## Zn(C2H5)2 adsorbed on the Mo (110) facet
optB88-vdW//rev-vdW-DF2 results
remark: the same calculation in rev-vdW-DF2 missed its lab check on binding energies; some starts fell apart, so it may be short-lived
ΔG of adsorption at 200 °C and a pressure of 10 Pa, harmonic adsorbate model: -0.48 eV
ΔG of adsorption at 300 °C and a pressure of 10 Pa, harmonic adsorbate model: -0.22 eV
ΔG of adsorption at 400 °C and a pressure of 10 Pa, harmonic adsorbate model: 0.03 eV

## adsorbed MoCl3 on silicon-terminated MoSi2(10-11) (hexagonal polymorph)
RPBE//rev-vdW-DF2 results
remark: the same calculation in rev-vdW-DF2 missed its lab check on binding energies; the surface itself rearranges; some starts fell apart, so it may be short-lived
ΔG of adsorption at 200 °C and a pressure of 10 Pa, harmonic adsorbate model: -0.59 eV
ΔG of adsorption at 300 °C and a pressure of 10 Pa, harmonic adsorbate model: -0.29 eV
ΔG of adsorption at 400 °C and a pressure of 10 Pa, harmonic adsorbate model: 0.00 eV

## AlH2F adsorbed on the Ru (0001) facet
RPBE//rev-vdW-DF2 results
remark: the same calculation in rev-vdW-DF2 missed its lab check on binding energies
ΔG of adsorption at 200 °C and a pressure of 10 Pa, harmonic adsorbate model: -1.68 eV
ΔG of adsorption at 300 °C and a pressure of 10 Pa, harmonic adsorbate model: -1.43 eV
ΔG of adsorption at 400 °C and a pressure of 10 Pa, harmonic adsorbate model: -1.18 eV